Calculated properties

Task: estimate the LAK on r2SCAN geometries result for an O atom (bonded to 2 Ga and 2 Zn at 1.93 to 2.16 Å) in a-InGaZnO4 (cooling rate 3 K/ps) (defect-free, quenched sample 2) (remark: such values missed their lab check; a learned potential made the glass).
Answer: C_Q(¹⁷O) 3.19 MHz